{"formula": "Eu₂O(OH)₂", "sg": "#164", "xc": "r2SCAN+rVV10", "minimum O–H interatomic distance [Å]": 0.96, "minimum Eu–O interatomic distance [Å]": 2.47}
{"formula": "Sn₅Se₄(001) surface", "sg": "#14", "case": "top layer Sn, then Se", "xc": "r2SCAN+rVV10", "surface energy σ [J m⁻²]": 0.49}
{"formula": "brookite TiO2", "sg": "Pbca", "experimental value": "band gap 3.2 eV (brookite, approximate)", "xc": "r2SCAN", "theoretical band gap E_g [eV]": 2.74}
{"formula": "PbGe(PO₄)₂(100) surface", "sg": "#15", "case": "top layer a half layer of Pb, then O", "xc": "r2SCAN", "surface energy σ [J m⁻²]": 0.48}